Simulation summary

- amorphous InGaZnO_x (In/Ga/Zn molar ratio 2/3/1), Ga atom (bonded to 4 O; 2.59 Å from the defect) at interstitial H (charge +1; as a hydroxyl; nearest metals Ga at 2.4 Å, Ga at 2.6 Å, In at 2.7 Å, Ga at 2.8 Å and Ga at 3.0 Å): HSE06 on r2SCAN geometries (remark: such values missed their lab check; a learned potential made the glass) ⁷¹Ga NMR quadrupolar coupling parameter C_Q 20.6 MHz
- β-Si3N4(0001) with 6.0 NH2 and 6.0 NH per nm², band of the N-H stretch of NH bonded to Hf and Si (one mode per cell) at the reacting site after the step N-H* + N-HfCl3* → (N)2HfCl2* + HCl (earlier: HfCl4 binds at N-H and loses Cl as HCl), 1.5 nm² cell: DFT (PBEsol) (remark: such values missed their lab check in r2SCAN+rVV10; another conformer than in r2SCAN+rVV10; the product may have lower forms) harmonic vibrational frequency 3375 cm⁻¹
- amorphous In-Ga oxide (In:Ga = 1:2), O atom (bonded to 1 In and 1 Ga at 1.81 to 2.07 Å), defect-free, quenched sample 4: r2SCAN meta-GGA (remark: such values missed their lab check; a learned potential made the glass) ¹⁷O NMR quadrupolar coupling parameter C_Q -5.85 MHz, asymmetry parameter η of the electric field gradient tensor 0.89
- the reaction Si3H8* → SiH3SiHSiH3* + H* on Ni-terminated δ-Ni2Si(100) (axes b < a < c) precovered with 2.9 CH2CHCH2 per nm², 1.05 nm² cell: rev-vdW-DF2 (remark: this method missed its lab check on clean surfaces' barriers; the layer rearranges into a higher form than its reference, and a lower one may exist; an adsorbate has partly split; an adsorbed state may be short-lived) Ea,rev (from separately adsorbed products) 0.36 eV
- α-alumina in #167, complex of C incorporated on the Al sublattice and C incorporated on the Al sublattice (CAl–CAl), charge -2, Ci symmetry, local vibrational mode: the highest of 5, shared by the defect's C and C: HSE06 at r2SCAN's lattice (remark: its lab check passed, but had no case like this) harmonic frequency 1963 cm⁻¹
- C-type yttrium oxide, complex of Hf incorporated on the Y sublattice and F incorporated on the O sublattice (HfY–FO), in its lowest form at each charge: DD-r2SCAN (remark: not checked against measurements) lowest eigenvalue of the elastic dipole tensor in charge state 0 (positive for lattice expansion) -4.9 eV, middle principal value of the elastic dipole tensor Pij at q = 0 (positive = expands the crystal) -1.9 eV, highest principal component of the elastic dipole tensor, P_max (charge state 0, positive for expansion of the host) -1.2 eV
- MgO in Fm-3m, N on O's site next to Sc on Mg's site, charge 0, atom: Sc with 1 N at 2.00 Å and 5 O at 2.14 to 2.22 Å, part of the defect: r2SCAN meta-GGA ground-state Bader charge of Sc 1.93 e
- single-layer SnS-type PbGeS₂ with upper Ge/S and lower Pb/S atoms, uniform polarization reversal at fixed lattice: DFT-LDA (remark: not checked against measurements) energy barrier for polarization reversal 69.80 meV per 4-atom cell